First-principles data

Ge(111):Cl (1 ML Cl on the top Ge atoms) after adsorption of 2.4 O per nm², reaction O(g) → O(surface), surface unit cell of 1.25 nm² | HSE06//r2SCAN+rVV10 (remark: r2SCAN+rVV10 missed its lab check on metals; a rebuilt layer, which a real surface needn't reach) | mean reaction energy (from zero up to this coverage): -4.42 eV
initially bare Si(111), with adatoms and rest atoms (2×2), after adsorbing 5.2 Cl per nm², reaction Cl(g) → Cl(surface), 1.53 nm² cell | RPBE//r2SCAN+rVV10 (remark: r2SCAN+rVV10 missed its lab check on metals; a rebuilt layer, which a real surface needn't reach) | mean reaction energy (from zero up to this coverage): -3.55 eV
initially bare Ir(100), after adsorbing 27.2 F per nm², reaction HF(g) → F(surface) + 1/2 H2(g), 1.18 nm² cell | rev-vdW-DF2//r2SCAN+rVV10 (remark: r2SCAN+rVV10 missed its lab check; a rebuilt layer, which a real surface needn't reach) | mean reaction energy (from zero up to this coverage): 0.66 eV